At the DFT-HSE06 level, trigonal AsNO in #145 (in the unit cell of PNO) shows a calculated minimum direct band gap of 4.720 eV.